Relaxed structures from a DFT study of these cases:
- the reaction Zr* + THF(g) → Zr(THF)* at the added Zr atom (originally bonded to 6 F) on β-ZrF4(100) with one added ZrF4 unit
- the reaction Zr(THF)* + 4 F* → ZrF4(THF)(g) at the added Zr atom (originally bonded to 6 F) on β-ZrF4(100) with one added ZrF4 unit
- the reaction Zr* + 4 F* → ZrF4(g) at the added Zr atom (originally bonded to 6 F) on β-ZrF4(100) with one added ZrF4 unit
- the reaction Zr* + 4 F* + THF(g) → ZrF4(THF)(g) at the added Zr atom (originally bonded to 6 F) on β-ZrF4(100) with one added ZrF4 unit
- the etch reaction ZrF4(s) + THF(g) → ZrF4(THF)(g) of bulk ZrF4 (C2/c)
- the added Zr atom (originally bonded to 6 F) carrying 1 THF on β-ZrF4(100) with one added ZrF4 unit

They can include metastable forms and reference structures, such as a clean host or a free molecule. Learned potentials proposed many of the starting structures, and made any amorphous part.

A slab (C4F132H8OZr33), relaxed in r2SCAN+rVV10 with the first 54 atoms held:
178
Lattice="12.5928 0 0 3.1541 12.1914 0 0 0 35" pbc="T T F"
F 8.293 0.229 6.013
F 3.203 1.425 6
F 3.574 6.325 6.014
F 11.076 7.521 6
F 10.513 4.226 6.604
F 6.764 6.041 6.618
F 5.794 10.322 6.604
F 14.638 12.137 6.617
F 1.495 4.386 6.896
F 9.369 10.482 6.896
F 5.878 0.895 7.079
F 13.751 6.991 7.079
F 4.005 3.724 7.285
F 11.879 9.819 7.285
Zr 4.113 1.719 7.613
Zr 2.83 5.574 7.57
Zr 11.987 7.815 7.613
Zr 10.704 11.67 7.57
F 10.845 2.102 8.087
F 6.126 8.197 8.088
F 8.74 5.354 8.188
F 4.021 11.45 8.188
F 11.486 5.972 8.32
F 6.767 12.068 8.32
F 4.787 5.819 8.4
F 12.66 11.915 8.4
Zr 11.532 0.152 8.48
Zr 10.416 4.125 8.471
Zr 6.812 6.248 8.48
Zr 5.697 10.221 8.471
F 7.436 0.999 9.049
F 2.662 2.151 9
F 2.717 7.094 9.049
F 10.536 8.247 9.001
F 0.376 1.393 9.327
F 5.309 2.244 9.284
F 8.855 3.015 9.265
F 12.305 3.808 9.312
F 6.688 4.335 9.289
F 8.249 7.488 9.327
F 13.182 8.34 9.285
F 4.135 9.111 9.265
F 7.586 9.904 9.312
F 14.561 10.431 9.289
F 2.225 4.56 9.396
F 10.1 10.656 9.396
F 10.72 0.757 10.428
Zr 7.088 2.545 10.386
Zr 1.327 2.974 10.4
F 10.132 5.055 10.414
F 6.001 6.853 10.428
Zr 2.369 8.641 10.386
Zr 9.201 9.069 10.4
F 5.413 11.15 10.414
F 14.071 7.05 11.431
F 9.706 7.296 11.444
F 11 9.424 11.442
F 6.196 0.983 11.463
F 1.841 1.195 11.457
F 8.641 1.626 11.484
F 3.102 3.361 11.485
F 5.615 3.497 11.544
F 8.035 4.029 11.469
F 3.924 7.741 11.51
F 3.319 10.142 11.476
F 8.665 10.744 11.528
F 12.288 2.456 11.564
F 13.415 4.631 11.568
F 7.551 8.558 11.553
F 13.512 9.583 11.563
Zr 9.383 5.386 12.333
F 7.49 6.172 12.314
F 12.228 0.099 12.355
Zr 10.609 1.468 12.362
F 10.3 3.484 12.367
Zr 5.892 7.558 12.37
F 5.581 9.594 12.415
Zr 4.671 11.486 12.351
F 5.086 5.7 12.812
F 11.393 5.682 12.764
F 6.676 11.806 12.775
F 13.003 11.785 12.764
F 10.591 11.321 12.982
Zr 12.16 9.93 13.132
F 4.63 1.792 13.204
Zr 4.304 3.805 13.167
F 2.684 5.18 13.213
Zr 13.392 6 13.183
F 12.457 7.895 13.151
Zr 8.696 12.083 13.171
F 9.381 6.749 13.928
F 2.217 7.437 13.855
F 1.492 0.611 13.992
F 9.292 1.796 13.969
F 2.604 2.799 13.956
F 6.277 3.623 14.025
F 8.669 4.339 14.023
F 4.636 7.944 14.045
F 7.13 7.901 14.03
F 10.503 9.02 13.955
F 8.375 10.175 14.004
F 6.915 1.199 14.077
F 11.802 1.855 14.083
F 13.051 4.054 14.065
F 13.998 9.76 14.143
F 3.882 10.406 14.072
F 4.878 0.193 15.147
Zr 0.976 2.312 15.124
Zr 7.849 2.75 15.147
F 4.184 4.428 15.122
F 12.797 6.315 15.114
Zr 8.88 8.393 15.104
Zr 3.063 8.795 15.12
F 11.903 10.898 15.063
F 10.625 7.607 15.987
F 9.638 3.147 16.129
F 3.534 6.92 16.087
F 0.211 0.684 16.24
F 2.653 1.421 16.208
F 1.927 3.804 16.229
F 14.041 8.203 16.22
F 7.301 9.182 16.189
F 9.697 9.996 16.24
F 8.281 0.967 16.28
F 6.081 2.292 16.264
F 8.228 6.867 16.341
F 7.472 4.326 16.439
F 15.053 10.417 16.433
F 12.175 3.076 16.495
F 4.644 9.183 16.476
Zr 3.354 5.104 17.044
F 12.125 9.386 17.033
Zr 11.176 11.199 16.995
Zr 4.533 1.182 17.053
F 5.409 5.472 17.122
Zr 12.386 7.254 17.167
F 6.845 11.466 17.234
F 11.494 5.42 17.34
F 14.062 5.911 17.332
F 6.28 0.033 17.445
F 4.048 3.169 17.475
F 13.103 11.741 17.667
Zr 6.123 9.678 17.897
Zr 15.181 11.826 17.886
Zr 10.711 3.493 17.981
Zr 7.3 5.801 17.954
F 6.17 7.615 17.99
F 4.51 11.2 18.041
F 9.177 4.897 18.212
F 11.773 1.532 18.457
F 10.745 7.702 18.5
F 9.343 2.321 18.637
F 8.058 9.558 18.637
F 13.248 7.762 18.795
F 10.7 10.446 18.794
F 4.362 1.078 18.926
F 3.478 5.377 18.904
F 8.308 7.118 19.145
F 6.677 4.783 19.406
F 11.585 3.991 19.59
F 14.975 11.043 19.597
F 5.603 9.548 19.706
Zr 9.578 8.72 19.946
H 12.909 10.127 20.085
H 12.105 6.824 20.883
O 11.533 8.824 20.909
C 12.402 9.998 21.039
F 9.111 10.259 20.957
H 14.22 7.942 21.068
H 11.758 10.849 21.253
F 9.304 7.545 21.409
C 12.15 7.662 21.576
C 13.552 8.122 21.91
C 13.367 9.623 22.14
H 14.297 10.183 22.055
H 11.542 7.454 22.456
H 13.941 7.603 22.786
H 12.924 9.815 23.119

A slab (C4F132H8OZr33), relaxed in r2SCAN+rVV10 with the first 54 atoms held:
178
Lattice="12.5928 0 0 3.1541 12.1914 0 0 0 35" pbc="T T F"
F 8.293 0.229 6.013
F 3.203 1.425 6
F 3.574 6.325 6.014
F 11.076 7.521 6
F 10.513 4.226 6.604
F 6.764 6.041 6.618
F 5.794 10.322 6.604
F 14.638 12.137 6.617
F 1.495 4.386 6.896
F 9.369 10.482 6.896
F 5.878 0.895 7.079
F 13.751 6.991 7.079
F 4.005 3.724 7.285
F 11.879 9.819 7.285
Zr 4.113 1.719 7.613
Zr 2.83 5.574 7.57
Zr 11.987 7.815 7.613
Zr 10.704 11.67 7.57
F 10.845 2.102 8.087
F 6.126 8.197 8.088
F 8.74 5.354 8.188
F 4.021 11.45 8.188
F 11.486 5.972 8.32
F 6.767 12.068 8.32
F 4.787 5.819 8.4
F 12.66 11.915 8.4
Zr 11.532 0.152 8.48
Zr 10.416 4.125 8.471
Zr 6.812 6.248 8.48
Zr 5.697 10.221 8.471
F 7.436 0.999 9.049
F 2.662 2.151 9
F 2.717 7.094 9.049
F 10.536 8.247 9.001
F 0.376 1.393 9.327
F 5.309 2.244 9.284
F 8.855 3.015 9.265
F 12.305 3.808 9.312
F 6.688 4.335 9.289
F 8.249 7.488 9.327
F 13.182 8.34 9.285
F 4.135 9.111 9.265
F 7.586 9.904 9.312
F 14.561 10.431 9.289
F 2.225 4.56 9.396
F 10.1 10.656 9.396
F 10.72 0.757 10.428
Zr 7.088 2.545 10.386
Zr 1.327 2.974 10.4
F 10.132 5.055 10.414
F 6.001 6.853 10.428
Zr 2.369 8.641 10.386
Zr 9.201 9.069 10.4
F 5.413 11.15 10.414
F 14.078 7.047 11.431
F 9.705 7.292 11.438
F 6.191 0.985 11.465
F 1.842 1.195 11.457
F 8.639 1.627 11.484
F 3.103 3.362 11.485
F 5.614 3.494 11.546
F 8.033 4.03 11.469
F 3.927 7.744 11.511
F 10.993 9.418 11.451
F 3.318 10.144 11.475
F 8.66 10.747 11.523
F 12.287 2.457 11.564
F 13.417 4.629 11.574
F 7.552 8.557 11.552
F 13.513 9.584 11.561
Zr 9.383 5.387 12.332
F 7.489 6.172 12.32
F 12.227 0.1 12.358
Zr 10.608 1.469 12.361
F 10.297 3.484 12.367
Zr 5.892 7.559 12.37
F 5.581 9.595 12.414
Zr 4.67 11.486 12.351
F 5.085 5.699 12.811
F 11.393 5.679 12.765
F 6.675 11.805 12.781
F 13.002 11.786 12.755
F 10.588 11.315 12.976
F 12.458 7.893 13.134
Zr 12.164 9.932 13.134
F 4.628 1.792 13.22
Zr 4.302 3.806 13.168
F 2.684 5.183 13.218
Zr 13.391 6.003 13.185
Zr 8.697 12.081 13.17
F 2.592 2.804 13.949
F 9.388 6.764 13.915
F 2.216 7.438 13.861
F 1.489 0.61 13.992
F 9.293 1.798 13.969
F 6.281 3.627 14.023
F 8.668 4.348 14.026
F 4.637 7.942 14.045
F 7.126 7.913 14.029
F 10.535 9.019 13.998
F 8.387 10.16 13.996
F 6.919 1.197 14.071
F 11.803 1.86 14.083
F 13.047 4.068 14.08
F 13.993 9.757 14.15
F 3.88 10.404 14.068
F 11.908 10.938 15.047
F 4.888 0.17 15.147
Zr 0.974 2.313 15.124
Zr 7.848 2.752 15.144
F 4.185 4.421 15.125
F 12.782 6.34 15.118
Zr 8.88 8.388 15.109
Zr 3.071 8.794 15.123
F 10.584 7.582 16.028
F 9.641 3.156 16.122
F 3.548 6.914 16.091
F 0.221 0.687 16.249
F 2.661 1.421 16.192
F 6.067 2.282 16.245
F 1.928 3.801 16.235
F 14.062 8.201 16.229
F 7.321 9.17 16.226
F 9.694 10.003 16.238
F 8.273 0.982 16.285
F 8.182 6.831 16.287
F 15.065 10.423 16.426
F 12.174 3.078 16.498
F 7.462 4.298 16.465
F 4.655 9.189 16.477
Zr 4.53 1.172 17.046
Zr 3.355 5.098 17.048
F 12.117 9.381 16.969
Zr 11.177 11.206 16.977
F 5.411 5.464 17.14
Zr 12.394 7.264 17.171
F 6.822 11.462 17.221
F 14.067 5.914 17.334
F 11.511 5.426 17.371
F 6.278 0.027 17.451
F 4.051 3.161 17.475
F 13.103 11.743 17.637
Zr 7.308 5.808 17.949
Zr 6.118 9.679 17.915
Zr 15.174 11.821 17.89
Zr 10.711 3.492 17.979
F 6.168 7.617 18.001
F 4.499 11.191 18.072
F 9.179 4.896 18.21
F 11.772 1.527 18.46
F 10.786 7.72 18.528
F 9.341 2.315 18.62
F 8.047 9.616 18.69
F 13.289 7.813 18.77
F 10.75 10.44 18.779
F 4.352 1.065 18.919
F 3.469 5.353 18.911
F 8.36 7.159 19.057
F 6.703 4.872 19.462
F 11.563 3.968 19.607
F 14.914 11.028 19.588
F 5.589 9.531 19.72
Zr 9.59 8.752 19.942
H 12.672 10.261 20.221
H 12.56 6.894 20.804
F 9.261 10.328 20.95
O 11.529 8.69 20.956
H 14.372 8.888 21.137
C 12.438 9.822 21.186
F 9.125 7.635 21.403
C 12.069 7.474 21.585
H 11.892 10.537 21.804
C 13.641 9.213 21.877
H 11.223 6.931 21.997
H 14.119 9.928 22.545
C 13.047 8.009 22.605
H 13.794 7.263 22.874
H 12.519 8.319 23.509

A slab (C4F132H8OZr33), relaxed in r2SCAN+rVV10 with the first 54 atoms held:
178
Lattice="12.5928 0 0 3.1541 12.1914 0 0 0 35" pbc="T T F"
F 8.293 0.229 6.013
F 3.203 1.425 6
F 3.574 6.325 6.014
F 11.076 7.521 6
F 10.513 4.226 6.604
F 6.764 6.041 6.618
F 5.794 10.322 6.604
F 14.638 12.137 6.617
F 1.495 4.386 6.896
F 9.369 10.482 6.896
F 5.878 0.895 7.079
F 13.751 6.991 7.079
F 4.005 3.724 7.285
F 11.879 9.819 7.285
Zr 4.113 1.719 7.613
Zr 2.83 5.574 7.57
Zr 11.987 7.815 7.613
Zr 10.704 11.67 7.57
F 10.845 2.102 8.087
F 6.126 8.197 8.088
F 8.74 5.354 8.188
F 4.021 11.45 8.188
F 11.486 5.972 8.32
F 6.767 12.068 8.32
F 4.787 5.819 8.4
F 12.66 11.915 8.4
Zr 11.532 0.152 8.48
Zr 10.416 4.125 8.471
Zr 6.812 6.248 8.48
Zr 5.697 10.221 8.471
F 7.436 0.999 9.049
F 2.662 2.151 9
F 2.717 7.094 9.049
F 10.536 8.247 9.001
F 0.376 1.393 9.327
F 5.309 2.244 9.284
F 8.855 3.015 9.265
F 12.305 3.808 9.312
F 6.688 4.335 9.289
F 8.249 7.488 9.327
F 13.182 8.34 9.285
F 4.135 9.111 9.265
F 7.586 9.904 9.312
F 14.561 10.431 9.289
F 2.225 4.56 9.396
F 10.1 10.656 9.396
F 10.72 0.757 10.428
Zr 7.088 2.545 10.386
Zr 1.327 2.974 10.4
F 10.132 5.055 10.414
F 6.001 6.853 10.428
Zr 2.369 8.641 10.386
Zr 9.201 9.069 10.4
F 5.413 11.15 10.414
F 14.077 7.047 11.431
F 9.707 7.295 11.443
F 10.995 9.423 11.447
F 6.193 0.985 11.467
F 1.841 1.195 11.457
F 8.64 1.626 11.483
F 3.103 3.36 11.485
F 5.614 3.496 11.545
F 8.035 4.028 11.47
F 3.926 7.743 11.51
F 3.318 10.143 11.476
F 8.665 10.747 11.524
F 12.288 2.456 11.564
F 13.415 4.629 11.572
F 7.552 8.558 11.553
F 13.511 9.585 11.558
Zr 9.383 5.387 12.333
F 7.491 6.171 12.314
F 12.227 0.099 12.358
Zr 10.608 1.469 12.362
F 10.299 3.484 12.367
Zr 5.893 7.559 12.369
F 5.582 9.595 12.414
Zr 4.67 11.486 12.351
F 5.085 5.7 12.81
F 11.393 5.681 12.764
F 6.675 11.807 12.777
F 12.999 11.786 12.759
F 10.588 11.316 12.99
F 12.46 7.893 13.137
Zr 12.163 9.93 13.133
F 4.629 1.793 13.218
Zr 4.302 3.806 13.167
F 2.684 5.181 13.214
Zr 13.391 6.001 13.183
Zr 8.696 12.082 13.172
F 9.385 6.756 13.927
F 2.217 7.434 13.861
F 1.49 0.611 13.992
F 9.291 1.799 13.968
F 2.596 2.803 13.952
F 6.281 3.63 14.023
F 8.671 4.346 14.025
F 4.636 7.944 14.045
F 7.126 7.898 14.03
F 10.523 9.016 13.98
F 8.378 10.161 13.99
F 6.916 1.202 14.072
F 11.803 1.859 14.084
F 13.049 4.065 14.079
F 14.002 9.759 14.135
F 3.885 10.406 14.071
F 4.886 0.175 15.149
Zr 0.976 2.311 15.127
Zr 7.848 2.755 15.145
F 4.184 4.428 15.122
F 12.777 6.333 15.112
Zr 8.876 8.393 15.106
Zr 3.068 8.796 15.119
F 11.915 10.909 15.062
F 10.596 7.607 16.024
F 9.641 3.148 16.126
F 3.54 6.923 16.091
F 0.217 0.683 16.249
F 2.66 1.418 16.197
F 6.071 2.294 16.249
F 1.932 3.795 16.235
F 14.041 8.211 16.211
F 7.298 9.184 16.192
F 9.689 10.014 16.223
F 8.276 0.972 16.277
F 8.204 6.861 16.331
F 15.05 10.424 16.422
F 12.176 3.073 16.502
F 7.473 4.316 16.455
F 4.644 9.189 16.483
Zr 3.358 5.102 17.043
F 12.111 9.388 17.027
Zr 11.171 11.204 16.984
Zr 4.533 1.182 17.051
F 5.414 5.471 17.129
Zr 12.396 7.256 17.166
F 6.834 11.468 17.243
F 14.066 5.909 17.314
F 6.28 0.044 17.445
F 11.506 5.421 17.35
F 4.052 3.168 17.477
F 13.09 11.743 17.66
Zr 6.124 9.677 17.908
Zr 15.171 11.814 17.889
Zr 10.712 3.495 17.98
Zr 7.306 5.805 17.962
F 6.172 7.614 18.001
F 4.498 11.195 18.066
F 9.185 4.91 18.211
F 11.757 1.516 18.461
F 10.796 7.693 18.538
F 9.334 2.333 18.635
F 8.06 9.558 18.635
F 13.3 7.783 18.763
F 10.657 10.449 18.78
F 4.367 1.083 18.926
F 3.474 5.372 18.903
F 8.322 7.13 19.15
F 6.686 4.794 19.421
F 11.593 3.964 19.591
F 14.92 11.002 19.581
F 5.6 9.543 19.716
Zr 9.603 8.727 19.94
H 12.64 10.693 20.262
H 12.374 7.133 20.856
O 11.561 9.04 20.884
H 14.285 8.614 21.005
F 9.03 10.198 21.002
C 12.179 10.34 21.182
F 9.492 7.482 21.366
H 11.38 11.013 21.49
C 12.314 7.965 21.553
C 13.638 8.611 21.883
C 13.215 10.035 22.243
H 14.039 10.746 22.205
H 11.744 7.678 22.438
H 14.149 8.096 22.696
H 12.768 10.065 23.239

A slab (C4F132H8OZr33), relaxed in r2SCAN+rVV10 with the first 54 atoms held:
178
Lattice="12.5928 0 0 3.1541 12.1914 0 0 0 35" pbc="T T F"
F 8.293 0.229 6.013
F 3.203 1.425 6
F 3.574 6.325 6.014
F 11.076 7.521 6
F 10.513 4.226 6.604
F 6.764 6.041 6.618
F 5.794 10.322 6.604
F 14.638 12.137 6.617
F 1.495 4.386 6.896
F 9.369 10.482 6.896
F 5.878 0.895 7.079
F 13.751 6.991 7.079
F 4.005 3.724 7.285
F 11.879 9.819 7.285
Zr 4.113 1.719 7.613
Zr 2.83 5.574 7.57
Zr 11.987 7.815 7.613
Zr 10.704 11.67 7.57
F 10.845 2.102 8.087
F 6.126 8.197 8.088
F 8.74 5.354 8.188
F 4.021 11.45 8.188
F 11.486 5.972 8.32
F 6.767 12.068 8.32
F 4.787 5.819 8.4
F 12.66 11.915 8.4
Zr 11.532 0.152 8.48
Zr 10.416 4.125 8.471
Zr 6.812 6.248 8.48
Zr 5.697 10.221 8.471
F 7.436 0.999 9.049
F 2.662 2.151 9
F 2.717 7.094 9.049
F 10.536 8.247 9.001
F 0.376 1.393 9.327
F 5.309 2.244 9.284
F 8.855 3.015 9.265
F 12.305 3.808 9.312
F 6.688 4.335 9.289
F 8.249 7.488 9.327
F 13.182 8.34 9.285
F 4.135 9.111 9.265
F 7.586 9.904 9.312
F 14.561 10.431 9.289
F 2.225 4.56 9.396
F 10.1 10.656 9.396
F 10.72 0.757 10.428
Zr 7.088 2.545 10.386
Zr 1.327 2.974 10.4
F 10.132 5.055 10.414
F 6.001 6.853 10.428
Zr 2.369 8.641 10.386
Zr 9.201 9.069 10.4
F 5.413 11.15 10.414
F 14.081 7.046 11.43
F 9.704 7.291 11.437
F 6.192 0.985 11.466
F 1.841 1.195 11.458
F 8.64 1.628 11.484
F 3.103 3.361 11.486
F 5.614 3.494 11.546
F 8.033 4.031 11.47
F 3.927 7.745 11.511
F 10.989 9.416 11.455
F 3.318 10.144 11.475
F 8.659 10.748 11.523
F 12.287 2.458 11.564
F 13.417 4.629 11.574
F 7.552 8.557 11.552
F 13.512 9.585 11.559
Zr 9.383 5.387 12.332
F 7.489 6.173 12.323
F 12.227 0.101 12.358
Zr 10.608 1.47 12.361
F 10.297 3.484 12.369
Zr 5.893 7.559 12.37
F 5.581 9.595 12.414
Zr 4.67 11.486 12.351
F 5.084 5.7 12.811
F 11.393 5.678 12.764
F 6.675 11.804 12.783
F 13.001 11.786 12.755
F 10.588 11.311 12.978
F 12.46 7.893 13.127
Zr 12.165 9.932 13.135
F 4.629 1.792 13.221
Zr 4.302 3.806 13.169
F 2.683 5.182 13.219
Zr 13.39 6.004 13.185
Zr 8.696 12.08 13.171
F 2.594 2.804 13.95
F 9.392 6.768 13.913
F 2.216 7.437 13.862
F 1.489 0.611 13.993
F 9.292 1.798 13.969
F 6.282 3.627 14.023
F 8.669 4.351 14.029
F 4.636 7.941 14.046
F 7.125 7.917 14.03
F 10.547 9.018 14.015
F 8.392 10.157 13.995
F 6.919 1.194 14.072
F 11.803 1.862 14.083
F 13.047 4.07 14.083
F 13.993 9.757 14.149
F 3.881 10.405 14.069
F 11.912 10.946 15.048
F 4.885 0.168 15.148
Zr 0.974 2.313 15.125
Zr 7.848 2.752 15.145
F 4.186 4.424 15.125
F 12.772 6.345 15.115
Zr 8.878 8.386 15.112
Zr 3.072 8.795 15.123
F 10.566 7.578 16.05
F 9.643 3.156 16.119
F 3.549 6.917 16.094
F 0.214 0.687 16.247
F 2.656 1.42 16.194
F 6.063 2.279 16.24
F 1.93 3.8 16.234
F 14.061 8.202 16.223
F 7.328 9.167 16.238
F 9.692 10.007 16.238
F 8.272 0.985 16.288
F 8.165 6.82 16.27
F 15.065 10.421 16.427
F 12.177 3.079 16.5
F 7.46 4.289 16.473
F 4.658 9.192 16.477
Zr 4.529 1.172 17.047
Zr 3.356 5.098 17.046
F 12.112 9.379 16.963
Zr 11.176 11.207 16.975
F 5.411 5.466 17.141
Zr 12.397 7.264 17.173
F 6.82 11.462 17.224
F 14.066 5.913 17.327
F 11.515 5.426 17.373
F 6.279 0.029 17.453
F 4.051 3.16 17.475
F 13.099 11.743 17.637
Zr 7.309 5.81 17.946
Zr 6.114 9.68 17.921
Zr 15.17 11.821 17.891
Zr 10.712 3.494 17.979
F 6.167 7.618 18.008
F 4.496 11.197 18.075
F 9.182 4.9 18.208
F 11.766 1.526 18.46
F 10.809 7.715 18.549
F 9.337 2.323 18.621
F 8.037 9.627 18.71
F 13.309 7.82 18.76
F 10.748 10.436 18.779
F 4.352 1.067 18.921
F 3.465 5.351 18.909
F 8.372 7.171 19.033
F 6.704 4.877 19.461
F 11.568 3.965 19.605
F 14.901 11.025 19.585
F 5.564 9.529 19.721
Zr 9.597 8.757 19.94
H 12.589 10.414 20.363
H 12.626 6.971 20.786
O 11.537 8.728 20.962
F 9.262 10.322 20.965
H 14.342 9.04 21.209
C 12.371 9.893 21.291
F 9.144 7.62 21.389
C 12.102 7.513 21.573
H 11.265 6.933 21.954
C 13.596 9.303 21.959
H 11.778 10.528 21.95
C 13.043 8.046 22.629
H 14.041 10.005 22.662
H 13.819 7.323 22.876
H 12.494 8.297 23.539
